Computed values

[transition-state theory on HSE06-D3(BJ)//r²SCAN+rVV10] α-cristobalite SiO2(101) with 2.4 OSiMe3 and 2.4 OH per nm², etch step (*O)Si(CH3)3 + HF(g) + H2O(g) → (*O)SiF(CH3)2 + CH4(g) + H2O(g) (HF replacing CH3, with H2O as the proton's relay), 1.63 nm² cell (remark: r2SCAN+rVV10 missed its lab check on barriers; a higher saddle may lie on the way): log10 of the rate constant of crossing the barrier in s⁻¹ (from the adsorbed state, 25 °C) = -30.5, log10 of the rate constant of crossing the barrier in s⁻¹ (from the adsorbed state, 250 °C) = -12.2, log10 of the rate constant of crossing the barrier in s⁻¹ (from the adsorbed state, 600 °C) = -2.5